compound; case; theory; remark; result
α-cristobalite SiO2(101) with 4.9 Q³ silanols/nm²; "surface O atom (bonded to Si, and to Ta of the adsorbate; 0.3 Å below the adsorbate-free surface's top heavy atom) beside the adsorbed product of the step O-TaCl4* + AlMe3 → O-TaMeCl3* + AlMe2Cl (earlier: TaCl5 binds at O-H and loses Cl as HCl), coverage 0.61 per nm²"; r²SCAN ΔSCF on r²SCAN+rVV10 geometries; "its lab check passed, but had no case like this; the product may have lower forms"; "EB(O 1s) (adsorbate-free surface E_vac = 0, calibrated to one experimental line) 537.76 eV; ΔBE(O 1s) vs. the substrate peak -0.21 eV; initial-state contribution to the substrate-referenced oxygen 1s binding-energy shift 0.74 eV; core-hole screening contribution to the O 1s BE shift relative to the substrate signal -0.95 eV"
a-Al2O3 functionalized with OH at 7.2 groups/nm²; "surface O atom (bonded to H and Al, and to Mg of the adsorbate; 0.2 Å below the adsorbate-free surface's top heavy atom) beside intact adsorbed MgCp2, coverage 0.90 per nm²"; PBEsol ΔSCF on r²SCAN+rVV10 geometries; "its lab check passed, but had no case like this; one small patch, and a learned potential made the glass; the surface is metastable, as it has a lower form; partly dissociated, with a bond stretched by over 18%; a bond of the surface opens"; "EB(O 1s) (adsorbate-free surface E_vac = 0, calibrated to one experimental line) 536.77 eV; ΔBE(O 1s) vs. the substrate peak 0.73 eV"